Simulation summary

## β-Si3N4(0001) with 6.0 OH/nm² and 6.0 NH/nm², dicarbonyl(cyclopentadienyl)(ethyl)ruthenium adsorbed, at a gas pressure of 10 Pa, in a 1.50 nm² simulation cell
transition-state theory on rev-vdW-DF2//r2SCAN+rVV10 results
remark: not checked against measurements; the slab has a lower form
log10 of the equilibrium fractional coverage by the intact molecule at 250 °C, ignoring reactions: -9.0

## (0001) face of ruthenium with 25% of its hcp hollows filled by oxygen in a 2×2 superstructure, Ti atom (bonded to 4 N, and to O of the surface) of intact adsorbed Ti(NMe2)4, 0.99 nm⁻² coverage
RPBE ΔSCF on r2SCAN+rVV10 geometries results
remark: not checked against measurements; less sure for a transition metal in a compound
core-level Ti 2p3/2 binding-energy shift (relative to Ti bonded to 4 N in gaseous Ti(NMe2)4, after adding the adsorbate-free surface's work function): -0.02 eV